Computed values

We ran DFT-r2SCAN on orthorhombic SrCu2GeSe4 (Ama2) (remark: signs depend on the cell's orientation) and found that its electronic contribution to the Pockels coefficient r33 is -3.01 pm/V, its electronic contribution to the Pockels coefficient r51 is 0.85 pm/V, its electronic contribution to the Pockels coefficient r13 is 0.89 pm/V, its electronic contribution to the Pockels coefficient r42 is -1.26 pm/V and its electronic contribution to the Pockels coefficient r23 is -1.56 pm/V.
We ran DFT-r2SCAN on trigonal CaMg2AsP (P3m1) (remark: signs depend on the cell's orientation) and found that its electronic contribution to the Pockels coefficient r33 is 0.51 pm/V, its electronic contribution to the Pockels coefficient r51 is 0.13 pm/V, its electronic contribution to the Pockels coefficient r22 is -0.11 pm/V and its electronic contribution to the Pockels coefficient r13 is 0.13 pm/V.
We ran r2SCAN and r2SCAN+rVV10 on chalcopyrite ZnSiSb2 (remark: signs depend on the cell's orientation) and found that its electronic contribution to the Pockels coefficient r63 is -4.20 pm/V and its electronic contribution to the Pockels coefficient r41 is -4.10 pm/V.
When GeSi7O16 (P3121) is calculated with DFT-r2SCAN (remark: signs depend on the cell's orientation), the electronic contribution to the Pockels coefficient r11 is -0.32 pm/V and the electronic contribution to the Pockels coefficient r41 is 0.00 pm/V.
We ran DFT-r2SCAN on monoclinic Li2In2SiS6 (Cc) (remark: signs depend on the cell's orientation) and found that its electronic contribution to the Pockels coefficient r11 is -1.08 pm/V, its electronic contribution to the Pockels coefficient r53 is 0.77 pm/V, its electronic contribution to the Pockels coefficient r31 is 0.71 pm/V, its electronic contribution to the Pockels coefficient r33 is 1.20 pm/V, its electronic contribution to the Pockels coefficient r51 is -0.42 pm/V and its electronic contribution to the Pockels coefficient r42 is -0.40 pm/V.
When LuCuS2 (P3m1) is calculated with DFT-r2SCAN (remark: signs depend on the cell's orientation), the electronic contribution to the Pockels coefficient r33 is 3.33 pm/V, the electronic contribution to the Pockels coefficient r22 is -0.16 pm/V, the electronic contribution to the Pockels coefficient r51 is -0.65 pm/V and the electronic contribution to the Pockels coefficient r13 is -0.63 pm/V.
When tetragonal ordered Mg0.25Cd0.25Zn0.5Te (I-42m) is calculated with r2SCAN and r2SCAN+rVV10 (remark: signs depend on the cell's orientation), the electronic contribution to the Pockels coefficient r63 is -3.28 pm/V and the electronic contribution to the Pockels coefficient r41 is -3.29 pm/V.
When RbAs (P212121) is calculated with r2SCAN and r2SCAN+rVV10 (remark: signs depend on the cell's orientation), the electronic contribution to the Pockels coefficient r41 is 0.77 pm/V, the electronic contribution to the Pockels coefficient r52 is 0.42 pm/V and the electronic contribution to the Pockels coefficient r63 is 0.42 pm/V.
We ran DFT-r2SCAN on ZnHfN2 (P3m1) (remark: signs depend on the cell's orientation) and found that its electronic contribution to the Pockels coefficient r22 is 0.68 pm/V, its electronic contribution to the Pockels coefficient r51 is -0.30 pm/V, its electronic contribution to the Pockels coefficient r33 is -0.42 pm/V and its electronic contribution to the Pockels coefficient r13 is -0.25 pm/V.
When monoclinic ZnN2H4Te (P2_1) is calculated with r2SCAN and r2SCAN+rVV10 (remark: signs depend on the cell's orientation), the electronic contribution to the Pockels coefficient r12 is 1.03 pm/V, the electronic contribution to the Pockels coefficient r61 is 1.12 pm/V, the electronic contribution to the Pockels coefficient r32 is 0.35 pm/V, the electronic contribution to the Pockels coefficient r22 is -1.04 pm/V, the electronic contribution to the Pockels coefficient r41 is 0.07 pm/V and the electronic contribution to the Pockels coefficient r63 is 0.04 pm/V.
We ran DFT-r2SCAN on Rb4CdV5O15Cl (P4) (remark: signs depend on the cell's orientation) and found that its electronic contribution to the Pockels coefficient r51 is -1.90 pm/V, its electronic contribution to the Pockels coefficient r13 is -1.48 pm/V, its electronic contribution to the Pockels coefficient r33 is -0.40 pm/V and its electronic contribution to the Pockels coefficient r41 is 0.00 pm/V.
We ran DFT-r2SCAN on hexagonal KZnBe3F9 (P-6c2) (remark: signs depend on the cell's orientation) and found that its electronic contribution to the Pockels coefficient r22 is -0.07 pm/V.
We ran DFT-r2SCAN on rhombohedral Ag3SF (R3) (remark: signs depend on the cell's orientation) and found that its electronic contribution to the Pockels coefficient r51 is 1.08 pm/V, its electronic contribution to the Pockels coefficient r13 is 1.07 pm/V, its electronic contribution to the Pockels coefficient r11 is -1.86 pm/V, its electronic contribution to the Pockels coefficient r22 is 1.89 pm/V, its electronic contribution to the Pockels coefficient r33 is -0.40 pm/V and its electronic contribution to the Pockels coefficient r41 is 0.00 pm/V.
We ran r2SCAN and r2SCAN+rVV10 on rhombohedral YInSe2 (R3m) (remark: signs depend on the cell's orientation) and found that its electronic contribution to the Pockels coefficient r22 is -1.45 pm/V, its electronic contribution to the Pockels coefficient r33 is 0.74 pm/V, its electronic contribution to the Pockels coefficient r51 is -0.47 pm/V and its electronic contribution to the Pockels coefficient r13 is -0.57 pm/V.
We ran r2SCAN and r2SCAN+rVV10 on BaSrSeS (R3m) (remark: signs depend on the cell's orientation) and found that its electronic contribution to the Pockels coefficient r51 is 0.04 pm/V, its electronic contribution to the Pockels coefficient r13 is 0.04 pm/V, its electronic contribution to the Pockels coefficient r22 is -0.08 pm/V and its electronic contribution to the Pockels coefficient r33 is -0.19 pm/V.
We ran DFT-r2SCAN on Nd3GaO6 (Cmc21) (remark: signs depend on the cell's orientation) and found that its electronic contribution to the Pockels coefficient r33 is 0.59 pm/V, its electronic contribution to the Pockels coefficient r51 is -0.38 pm/V, its electronic contribution to the Pockels coefficient r23 is -0.31 pm/V, its electronic contribution to the Pockels coefficient r13 is -0.39 pm/V and its electronic contribution to the Pockels coefficient r42 is -0.30 pm/V.